## low-density amorphous InGaZnO4 (5.24 g/cm³), O atom (bonded to 1 In, 1 Ga and 1 Zn; 3.11 Å from the defect) at an O vacancy (charge 0; the missing O was bonded to 1 In, 1 Ga and 1 Zn; nearest metals Zn at 1.6 Å, Ga at 1.8 Å, In at 2.5 Å, Zn at 2.6 Å and In at 3.1 Å)
DFT-r2SCAN results
remark: such values missed their lab check; a learned potential made the glass
quadrupole coupling C_Q of ¹⁷O: 5.35 MHz
field-gradient asymmetry η: 0.47